Calculated properties

* SrPoO3(0001) surface (R-3): DFT (r2SCAN) ionization energy 3.4 eV
* cesium bismuth oxide (CsBiO2) (Pbcm), (100)-oriented surface: r2SCAN+rVV10 ionization energy 4.5 eV
* Ca3Dy2Ge3O12 garnet(110) surface: DFT (r2SCAN) (remark: 4f levels left out) ionization energy 5.5 eV
* B2AsP(112) surface (P-4m2): r2SCAN+rVV10 ionization energy 5.5 eV
* lithium molybdenum selenide (Li2Mo3Se4) (P-1), (100)-oriented surface: DFT (r2SCAN) ionization energy 4.0 eV
* rubidium indium oxide (RbInO2) (Pbca), (102)-oriented surface: DFT (r2SCAN) ionization energy 3.5 eV
* Li3Ag2Sc3In2O10(0001) surface (P-3m1): DFT (r2SCAN) ionization energy 3.9 eV
* indium zirconium fluoride (InZrF7) (P2_1/c), (100)-oriented surface: DFT (r2SCAN) ionization energy 10.5 eV
* SiC2H4F4(1-10) surface (P-1): r2SCAN+rVV10 ionization energy 7.0 eV
* Ca2CoTaO6 (P21/c), (11-3) surface, no spin: DFT (r2SCAN) ionization energy 5.5 eV
* LiSrAlF6 (P-31c), (10-10) surface: DFT (r2SCAN) ionization energy 8.7 eV
* HgAsO3I(001) surface (P-1): r2SCAN+rVV10 ionization energy 6.8 eV
* Na2CaGeO4 (Pmn21), (010) surface: DFT (r2SCAN) ionization energy 4.9 eV
* lanthanum indium nitride (LaInN2) (Pnma), (101)-oriented surface: DFT (r2SCAN) ionization energy 3.8 eV
* alpha-aluminum fluoride(01-12) surface: DFT (r2SCAN) ionization energy 10.0 eV
* Sc2SeSCl2(010) surface (P2/c): r2SCAN+D4 ionization energy 6.7 eV